Calculated properties

Calculations on Pb at the Ge position (Pb_{Ge}) in FeAl6Ge2 (P31m) (1/12 substitution) with r²SCAN+SOC (remark: doubtful: the cells may differ in a second way, such as a distortion that only some of them made, so their differences needn't come from the stated change) yield a density of states within about 0.4 eV of the Fermi energy of 0.252 states/eV per atom.